First-principles data

Q: What does transition-state theory on r²SCAN+rVV10 give for the reaction [C4H9S]* + Hf(NMe2)4 → NMe2* + [C4H9S]Hf(NMe2)3 (Hf(NMe2)4 = tetrakis(dimethylamido)hafnium) at a full inhibitor layer of butanethiol (bound by BuSH + OH* → C4H9S* + H2O; 3.1 per nm²), less one molecule per cell, on non-crystalline Ta2O5 with 4.7 surface OH groups per square nanometer (10 Pa gas pressure, 1.27 nm² cell) (remark: not checked against measurements; no saddle was found; one patch of a glass that a learned potential made; the products lie above the transition state; the slab has a lower form; with estimated vibrations)?
A: The log10(net TOF / s⁻¹) at 150 °C, without competing reactions is 4.1, the log10(net TOF / s⁻¹) at 250 °C, without competing reactions is 4.0 and the log10(net TOF / s⁻¹) at 350 °C, without competing reactions is 2.9.

Task: estimate the HSE06+D3(BJ)//r²SCAN+rVV10 result for a 4-atom Ir cluster on α-cristobalite SiO2(101) with 4.9 NH2 per nm² (unreacted with the surface) (remark: the same calculation in r2SCAN+rVV10 missed its lab check; may include a change of the surface itself; rests on an intact structure that is metastable against reacting with the surface; the surface is metastable, as it has a lower form).
Answer: energy of the heaped or upright form less the flat-lying form 0.21 eV

Task: estimate the PBEsol result for RP Sr3Hf2O7 ((001) film at 0% biaxial strain, space group Cmc21, the ideal Ruddlesden-Popper cell's axes a ≤ b) (remark: the same calculation in PBEsol on the r2SCAN+rVV10 structure missed its lab check).
Answer: a-axis high-frequency permittivity ε∞ 4.22, ε∞ along b 4.22 and optical-frequency dielectric constant for E ∥ c 4.19

Task: estimate the r²SCAN+rVV10 result for HfCl4/Nb(110), clean surface (molecularly adsorbed at 0.81 per nm²) (remark: partly dissociated, with a bond stretched by over 18%; at best metastable, as a reacted form is lower in r2SCAN+rVV10).
Answer: Bader charge on the adsorbate (net, positive for electron loss) -1.54 e and work function change upon adsorption -0.47 eV

Q: What does DD-PBE0 on HSE06 geometries give for a carbon substitutional on nitrogen adjacent to a missing nitrogen atom in beta-Si3N4 (charge -1, spin 1/2, on the N site with 3 Si at a mean 1.73 Å and the N site with 3 Si at a mean 1.74 Å, about Cs symmetry, nucleus: N with 3 Si at 1.72 to 1.75 Å, 1.75 Å from the atom with the most spin, mean of 2 alike)?
A: The isotropic part of the nitrogen-14 hyperfine tensor is 13.2 MHz, the ¹⁴N anisotropic hyperfine constant b (A∥ = a + 2b) is 1.89 MHz, the quadrupolar coupling constant CQ for nitrogen-14 is -2.44 MHz and the net spin within the atom's Voronoi cell is 0.037 electrons.

Task: estimate the r²SCAN+rVV10//rev-vdW-DF2 result for the RhO(a) → Rh(a) + O(a) dissociation step on the Rh(211) facet (remark: the same calculation in rev-vdW-DF2 missed its lab check; the slab's lower magnetic state isn't used).
Answer: activation energy from the adsorbed reactant 0.69 eV

Q: What does ωB97M-V//r²SCAN+rVV10 give for the reaction N-AlEt2* + NH3 + NH3 → N-AlEt(NH2)* + C2H6 + NH3 (co-reactant's ligand exchange; following N-H* + AlEt3 → N-AlEt2* + C2H6; the grafted Al is bonded to one N and one NH2 of the surface) on AlN(10-10) fully covered by NH2 on the top Al sites and H on the top N sites, one per site (0.93 nm² simulation cell) (remark: not checked against measurements)?
A: The co-adsorption energy of both molecules before reaction, negative if bound is -0.82 eV, the energy change on going from the separated reactants to the separated products is -0.63 eV, the ΔE_rxn from the separated reactants to the separated products, at the most favourable site found is -1.23 eV, the reaction energy to the adsorbed product state, referenced to the separated reactants, before desorption is -1.47 eV and the total desorption energy for the two gaseous byproducts is 0.84 eV.

Task: estimate the B2GP-PLYP-D3(BJ)//ωB97X-D3(BJ) result for the gas-phase dissociative electron attachment e⁻ + Hf(MeCp)(NMe2)3 → Hf(NMe2)3⁻ + MeCp (remark: not checked against measurements).
Answer: minimum energy thermochemically required for the reaction at 0 K 4.27 eV

Q: What does optB88-vdW//rev-vdW-DF2 give for the (101) face of tetragonal Al2Cu (I4/mcm) (outer planes as cut: Al/Cu/Al/Al at depths of 0.0/0.3/0.7/1.9 Å, axes: 6.0 × 6.0 × 4.9 Å) (remark: not checked against measurements)?
A: The surface energy per unit area is 1.1 J/m^2.

Q: What does rev-vdW-DF2 give for the reaction SiH* → H* + Si* on Si-terminated C49-TiSi2(021) (axes a < c < b) (remark: not checked against measurements)?
A: The reaction energy E_rxn, non-interacting separate adsorbates is 0.02 eV.

Q: What does DD-PBE0 give for interstitial hydrogen in amorphous indium zinc oxide (In:Zn = 5:1) (N = 174 atoms, sample 7) (remark: a learned potential made the glass; not checked against measurements)?
A: The conduction band minimum minus the (+1/-1) transition level from the lowest formation energy over sites in each charge state (only the hydride included for -1) is -1.01 eV and the Ec − E(+1/-1), lowest-energy site for each charge state is -0.81 eV.

Task: estimate the r²SCAN result for an O atom (bonded to 2 In and 2 Ga; 2.80 Å from the defect) at an O vacancy holding one H (charge +1; as H on metal; the missing O was bonded to 3 In and 1 Ga; nearest metals Ga at 1.9 Å, In at 2.2 Å, In at 2.4 Å, In at 2.6 Å and Zn at 3.3 Å) in low-density a-InGaZnO4 (ρ = 5.53 g/cm³) (remark: not checked against measurements; a learned potential made the glass; includes a lasting rearrangement of the glass; without the cell's charged background, about 0.2 eV higher per unit of positive charge; with the core hole its sign may differ).
Answer: O 1s XPS binding energy shift (initial-state approximation) referenced to the mean of all O sites in the defect-free film 0.54 eV and initial-state O 1s core-level binding energy shift relative to the same atom in the defect-free structure 0.17 eV

Task: estimate the r²SCAN+rVV10 result for tetragonal (P42/nmc) Hf0.5Zr0.5O2 with Ta on 6.25% of the cation sites and N on 3.12% of the anion sites (stress-free, one quasi-random Hf15Zr15Ta2O62N2 cell) (remark: the cell is held, and may deform if free).
Answer: Born effective charge Z* of Ta (average) 5.91 e, Born effective charge Z* of Hf (average) 5.34 e, Born effective charge Z* of Zr (average) 5.40 e, Born effective charge Z* of O (average) -2.69 e and Born effective charge Z* of N (average) -3.16 e

Q: What does PBEsol give for the band of the O-H stretch of OH bonded to two Hf (one mode per cell) at the reacting site after the step OH* + EtSH → SEt* + H2O on hydroxyl-terminated monoclinic HfO2(-111) with 2.3 terminal and 2.3 bridged OH per nm² (slab model with a cell area of 1.3 nm²) (remark: the product may have lower forms)?
A: The mean bond distance of the stretching bonds is 0.974 angstrom.

Q: What does r²SCAN+rVV10 give for wurtzite ZnO with Ca on 25% of the cation sites (stress-free, one quasi-random Zn36Ca12O48 cell)?
A: The Zn effective coordination number is 4.0, the mean bond length at Zn sites is 1.978 angstrom, the Ca effective coordination number is 4.1, the mean bond length at Ca sites is 2.220 angstrom, the O effective coordination number is 3.7 and the mean bond length at O sites is 2.011 angstrom.

Q: What does rev-vdW-DF2 give for CH3O adsorbate on Mo3Si(110), Si-terminated?
A: The d_min(O–Si), adsorbate O to surface Si is 1.68 angstrom, the intra-adsorbate C–H bond length is 1.10 angstrom and the intra-adsorbate C–O bond length is 1.42 angstrom.

Task: estimate the RPBE + Boltzmann transport result for L12 Rh3Zr (Pm-3m) (remark: the same calculation in r2SCAN missed its lab check).
Answer: phonon-limited electron mean free path at 295 K, calculated as ρλ divided by the phonon-limited resistivity 5.45 nm and current-weighted electron mean free path at 295 K 6.55 nm

Task: estimate the r²SCAN + defect scattering theory result for Ge on Ni's site in Ni2Si (Pnma) (the 4c Ni site whose nearest neighbor is Si at 2.32 Å) (remark: not checked against measurements).
Answer: Δρ0,avg/c in the dilute limit 20.5 μΩ cm per at.%, specific residual resistivity along the a axis (dilute limit) 20.2 μΩ cm per at.%, Δρ0,b/c in the dilute limit 18.1 μΩ cm per at.% and Δρ0,c per at.% in the dilute limit 23.2 μΩ cm per at.%

Task: estimate the HSE06 on r²SCAN+rVV10 geometries result for wurtzite AlN doped with 6.25% B on the cation sites (zero stress, one Al45B3N48 SQS supercell, best unconstrained minimum-energy path found for switching 48 f.u.).
Answer: computed VBM–CBM gap (at the transition state) 5.2 eV

Q: What does HSE06 give for polar Pca2₁ Hf0.5Zr0.5O2 containing Sm on 18.8% of cation sites together with compensating O-site vacancies on 4.69% of O sites (fully relaxed Hf13Zr13Sm6O61 supercell, one special quasi-random structure) (remark: not checked against measurements; the polar phase is strongly distorted; a more distorted form of the stress-free polar phase is lower)?
A: The mean high-frequency relative permittivity is 4.38.

Q: What does ωB97X-D3(BJ) give for gaseous GeHFCl (name: chlorofluorogermyl radical)?
A: The ω_1 (harmonic, 6 modes in ascending order) is 190 cm-1, the ω_2 (harmonic, 6 modes in ascending order) is 438 cm-1, the ω_3 (harmonic, 6 modes in ascending order) is 620 cm-1, the ω_4 (harmonic, 6 modes in ascending order) is 662 cm-1, the ω_5 (harmonic, 6 modes in ascending order) is 703 cm-1 and the ω_6 (harmonic, 6 modes in ascending order) is 2047 cm-1.

Task: estimate the r²SCAN+rVV10 result for polar o-ZrO2 co-doped on the cation sublattice with Mg (3.12%) and Nb (6.25%) (zero external stress, one Zr29Nb2MgO64 SQS supercell, one domain, index 1 for the long axis and 3 for the polar axis, pointing along P relative to fluorite) (remark: not checked against measurements).
Answer: elastic constant C11 358 GPa, elastic constant C22 379 GPa, elastic constant C33 368 GPa, elastic constant C23 121 GPa, elastic constant C13 101 GPa and elastic constant C12 136 GPa

Q: What does rev-vdW-DF2//r²SCAN+rVV10 give for the reaction Al(hfac)2* + Hhfac(g) → Al(hfac)3* + H* (on O) at a top Al atom (originally bonded to 3 O) on bare a-Al2O3 (in-plane supercell area: 1.11 nm2) (remark: not checked against measurements; a state may be metastable; crowded by its periodic images; one patch of a glass that a learned potential made)?
A: The energy change on ligand uptake is -1.19 eV.

Q: What does HSE06 give for wurtzite AlN co-doped with In (16.7% of cation sites) and Gd (16.7% of cation sites) (zero external stress, random alloy modelled by one Al32In8Gd8N48 SQS, no domain walls) (remark: the same calculation in r2SCAN+rVV10 missed its lab check)?
A: The d33 is 8.4 pm/V, the d31 is -3.8 pm/V, the d15 is -5.0 pm/V and the d33,f piezo coefficient of a clamped thin film (c-axis direction) is 5.40 pm/V.

Q: What does r²SCAN+rVV10 give for one CH4 molecule in amorphous SiO2 (OH/Si = 1/6, modeled as Si36O75H6) (diffusion bottleneck of a single cell, in an Si7O7 ring, centered 2.1 Å from the closest atom of the guest-free glass, closest contact d(H–O) = 2.04 Å) (remark: the glass is a bond-switching model; counted from a lower form of the glass; a lower path may be missing)?
A: The diffusion jump length λ is 4.4 angstrom, the largest net host-atom displacement for the hop across the barrier is 0.7 angstrom, the diffusion barrier of that individual hop from its less stable site, with coarser settings is 0.69 eV and the diffusion barrier of that individual hop from its more stable site, with coarser settings is 1.77 eV.

Task: estimate the LAK on r²SCAN geometries result for a Zn atom (bonded to 4 O at 1.91 to 1.99 Å) in amorphous In-Ga-Zn oxide (In:Ga:Zn = 1:1:2) (defect-free, quenched sample 1) (remark: such values missed their lab check; a learned potential made the glass).
Answer: nuclear quadrupole coupling constant C_Q of ⁶⁷Zn 23.5 MHz

Q: What does CCSD(T)//ωB97X-D3(BJ) give for the gas-phase dissociative electron attachment e⁻ + Te(iPr)Cl → Te(iPr)⁻ + Cl (remark: not checked against measurements)?
A: The minimum energy thermochemically required for the reaction at 0 K is 0.86 eV.

Q: What does r²SCAN+rVV10 give for the band of the Si-O stretch of OH bonded to Si (2 modes per cell) at the reacting site before the step O-H* + Hf(NEtMe)4 → O-Hf(NEtMe)3* + HNEtMe on Si(100)-(2×1) surface made up of H–Si–Si–OH dimers with all OH groups on one side of the row (slab model with a cell area of 1.2 nm²)?
A: The min. harmonic freq. in the band is 802 cm-1 and the max. harmonic freq. in the band is 817 cm-1.

Task: estimate the PBE0-D3(BJ) result for gaseous SbH2(OH).
Answer: dipole moment 1.40 D, highest occupied molecular orbital eigenvalue, ε_HOMO -7.68 eV, computed H-L gap 6.41 eV, zero point energy 69.9 kJ/mol, standard molar entropy at 298 K 274 J/(mol K) and harmonic frequency of the mode with the highest IR intensity 1916 cm-1

Task: estimate the RPBE//r²SCAN+rVV10 result for the reaction C4H10N* + H2 → BuNH2 + H* at a full inhibitor layer of butylamine (bound by BuNH2 → C4H10N* + ½ H2; 6.1 per nm²) on clean Cu(111) (1.48 nm² periodic slab model) (remark: r2SCAN+rVV10 missed its lab check on layers' densities and losses).
Answer: reaction energy to the adsorbed products, relative to the separated reactants -0.42 eV, ΔEr for non-interacting reactants going to non-interacting products -1.58 eV, reaction energy from the separated reactants to the separated products, with the surface annealed -1.69 eV and energy cost of desorbing the volatile by-product -1.17 eV

Q: What does r²SCAN+rVV10 give for a free-standing (11-20) film of 8 cation layers cut from wurtzite (P63mc) GaN (bare) (remark: not checked against measurements)?
A: The average surface M–N_3c bond length is 1.87 angstrom and the ⟨q_Bader⟩ of surface N_3c is -1.53 e.

Q: What does r²SCAN + spin-orbit coupling + Boltzmann transport with a constant mean free path give for orthorhombic OsLa3 (Pnma) (geometry optimized at the r²SCAN level, axis convention c < a < b) (remark: not checked against measurements)?
A: The orbital MR (B ⊥ I, Bλ = 100 T nm, three-axis average) is 5.8 %, the orbital MR (B ⊥ I, Bλ = 1000 T nm, three-axis average) is 120 %, the three-axis-averaged longitudinal orbital magnetoresistance at Bλ = 100 T·nm is 2.0 % and the three-axis-averaged longitudinal orbital magnetoresistance at Bλ = 1000 T·nm is 26 %.